Compound & Symmetry & Theory & Bulk modulus [GPa] \\
\hline
CaLaPt2In4 & Amm2 & r2SCAN & 81 \\
Rb$_{4}$La$_{3}$BiSe$_{8}$ & R$\bar{3}$m, no. 166 & r²SCAN+rVV10 & 37 \\
NbNiP$_{2}$ & Pnma, no. 62 & r2SCAN & 184 \\
Cu$_{8}$O$_{7}$ & Cm, no. 8 & r2SCAN & 127 \\
Y$_{2}$Pd$_{3}$Ge$_{2}$ & C2/m, no. 12 & r2SCAN & 119 \\
BaPd$_{2}$F$_{11}$ & I4/mcm, no. 140 & r2SCAN & 40 \\
MoPd$_{9}$Au$_{2}$ & P4/mmm, no. 123 & r2SCAN & 185 \\
La$_{3}$Mg$_{3}$Pt$_{2}$Cu & P$\bar{6}$2m, no. 189 & r2SCAN & 68 \\
La$_{2}$Rh$_{3}$Ir & R$\bar{3}$m, no. 166 & r2SCAN & 156 \\
SrGeIrO$_{6}$ & P$\bar{3}$1c, no. 163 & r2SCAN & 112 \\
Pd2NbIn & P4/mmm & r2SCAN & 165 \\
barium tetratitanate (BaTi$_{4}$O$_{9}$) & Pmmn, no. 59 & r2SCAN & 154 \\